According to one-shot HSE06 on r2SCAN+rVV10 orbitals and geometries, a substrate-free HfO2 film 6 cation layers thick, cut parallel to the (101) plane of the tetragonal P42/nmc crystal (indexed on a 3.6 × 3.6 × 5.2 Å cell, with 2 H2O taken up on each face, doped with 2 La for Hf and 1 O vacancy per 45 Å² cell, dopants in the second cation layer at the face with the lower vacuum level before doping) (remark: not checked against measurements) has a solution energy E_sol of La from hexagonal La2O3, with release of monoclinic HfO2 of -0.313 eV per La.